Within DFT-PBE, BePtSe3 (Cmcm) (at 4 GPa) is found to have a density of states within about 0.2 eV of the Fermi level of 0.243 states/eV per atom. CoPd3Ni2Si3 (I-4m2) (at 3 GPa) was studied in DFT-PBEsol, where its density of states within about 0.2 eV of the Fermi level equals 0.650 states/eV per atom. Within DFT-PBE, Pt2Te3 (R-3m) (+3.6% uniaxial strain along [0001]) is found to have a density of states within about 0.2 eV of the Fermi level of 0.277 states/eV per atom. Within revPBE, FeTi2CSn (P4/mmm) (on the lattice of FeMn2CSn) is found to have a density of states within about 0.2 eV of the Fermi level of 0.902 states/eV per atom, a spin polarisation near the Fermi level of 2.11 % and a largest spin moment on one atom of 1.127 μB.